DFT results

* Ga3PAs2 (I-4m2): DFT-LDA length of lattice vector a 3.920 Å, lattice parameter c 16.58 Å, crystal density 5.084 g/cm^3, ⟨dNN⟩ 2.389 Å
* NiPtRu2 (P2/m, monoclinic): DFT (PBE) length of lattice vector a 4.602 Å, cell parameter along the b axis 2.692 Å, lattice parameter c 4.653 Å, crystal density 13.89 g/cm^3, ⟨dNN⟩ 2.666 Å, conventional unit cell angle β 108.9 deg
* HfSSe3Sn (P3m1, trigonal), biaxially strained by +1.5% in the (0001) plane: PBE+D3(BJ) length of lattice vector a 3.798 Å, lattice parameter c 11.95 Å, crystal density 6.295 g/cm^3, ⟨dNN⟩ 2.664 Å, shortest S nearest-neighbour distance 2.564 Å, longest S bond length in the first coordination shell 2.564 Å
* NiPt3Si8Ti4 (Pm, monoclinic): DFT (PBE) length of lattice vector a 5.794 Å, cell parameter along the b axis 3.627 Å, lattice parameter c 11.72 Å, crystal density 7.167 g/cm^3, ⟨dNN⟩ 2.442 Å, conventional unit cell angle β 94.12 deg
* Mo2S3Se5W2 (P3m1, trigonal): PBE+D3(BJ) length of lattice vector a 3.229 Å, lattice parameter c 25.02 Å, crystal density 7.722 g/cm^3, ⟨dNN⟩ 2.469 Å
* Dy3Fe6Ga2 (Im-3m, cubic): DFT (PBE) length of lattice vector a 8.971 Å
* AsFeGaMn (P2_1, monoclinic), biaxially strained by +1.5% in the (010) plane: DFT (PBEsol) length of lattice vector a 4.714 Å, cell parameter along the b axis 4.579 Å, lattice parameter c 4.759 Å, crystal density 8.265 g/cm^3, ⟨dNN⟩ 2.360 Å, shortest As nearest-neighbour distance 2.331 Å
* GeO7SiY2 (Cm, monoclinic), -1% [001] uniaxial strain: DFT (PBE) length of lattice vector a 6.998 Å, cell parameter along the b axis 9.190 Å, lattice parameter c 4.845 Å, crystal density 4.258 g/cm^3, ⟨dNN⟩ 1.794 Å, shortest Si nearest-neighbour distance 1.644 Å
* Al2B4N5P (Cm): r2SCAN+rVV10 length of lattice vector a 14.54 Å, cell parameter along the b axis 2.574 Å, lattice parameter c 8.326 Å, crystal density 2.289 g/cm^3, ⟨dNN⟩ 1.545 Å, conventional unit cell angle β 112.6 deg
* NbWMoSi6 (Imm2), at 4 GPa: DFT (r2SCAN) length of lattice vector a 3.200 Å, cell parameter along the b axis 7.894 Å, lattice parameter c 9.643 Å, crystal density 7.379 g/cm^3, ⟨dNN⟩ 2.598 Å, shortest Nb nearest-neighbour distance 2.640 Å
* Al3CoCu (I4mm, tetragonal): DFT (PBEsol) length of lattice vector a 2.839 Å, lattice parameter c 16.02 Å, crystal density 5.231 g/cm^3, ⟨dNN⟩ 2.492 Å, shortest Co nearest-neighbour distance 2.442 Å, longest Co bond length in the first coordination shell 2.451 Å
* Ge2HfNbO6 (I4mm), at 6 GPa: DFT (r2SCAN) length of lattice vector a 5.609 Å, lattice parameter c 8.155 Å, crystal density 6.636 g/cm^3, ⟨dNN⟩ 2.001 Å, avg. NN distance at the Nb site (6 neighbors) 2.006 Å
* BaO6Ru2Sr (Imm2, orthorhombic), biaxially strained by -0.5% in the (001) plane: DFT (PBE) length of lattice vector a 5.634 Å, cell parameter along the b axis 7.957 Å, lattice parameter c 5.728 Å, crystal density 6.765 g/cm^3, ⟨dNN⟩ 2.128 Å, shortest Ba nearest-neighbour distance 2.652 Å
* AlGaPAs (Pmm2): DFT (PBEsol) length of lattice vector a 3.933 Å, cell parameter along the b axis 3.935 Å, lattice parameter c 5.562 Å, crystal density 3.908 g/cm^3, ⟨dNN⟩ 2.395 Å
* L10 FePt (P4/mmm, tetragonal): DFT (PBEsol) length of lattice vector a 2.686 Å, lattice parameter c 3.717 Å, crystal density 15.54 g/cm^3, ⟨dNN⟩ 2.657 Å, shortest Pt nearest-neighbour distance 2.657 Å, longest Pt bond length in the first coordination shell 2.686 Å; vs lab value: a = 2.72, c = 3.72 Å (tetragonal, primitive tetragonal cell, X-ray powder diffraction); FePt (tetraferroplatinum, tetragonal, P4/mmm): density = 15.16 g/cm³
* Cd4Hg2SSe5 (P3m1, trigonal), +1% [0001] uniaxial strain: DFT (r2SCAN) length of lattice vector a 4.313 Å, lattice parameter c 21.38 Å, crystal density 6.160 g/cm^3, ⟨dNN⟩ 2.638 Å, shortest Hg nearest-neighbour distance 2.613 Å, longest Hg bond length in the first coordination shell 2.693 Å